Simulation summary

Formula & System & Functional & Remark & Isotropic component of the aluminum-27 hyperfine interaction [MHz] & ²⁷Al anisotropic hyperfine constant b (A∥ = a + 2b) [MHz] \\
\hline
wurtzite AlN & Hf incorporated on the Al sublattice next to Hf incorporated on the Al sublattice, charge 0, spin 1, about Cs symmetry, nucleus: Al with 4 N at 1.88 to 1.91 Å, 3.04 Å from the atom with the most spin & r2SCAN on HSE06 geometries & the ground state is unsure; the isotropic part lacks core polarization & 2.92 & 2.16 \\
α-Al$_{2}$O$_{3}$ & Nb incorporated on the Al sublattice, charge 0, spin 1, about C3 symmetry, nucleus: Al with 6 O at 1.84 to 1.97 Å, 2.86 Å from the atom with the most spin, mean of 3 alike & r2SCAN on HSE06 geometries & the isotropic part lacks core polarization & 1.55 & 0.67 \\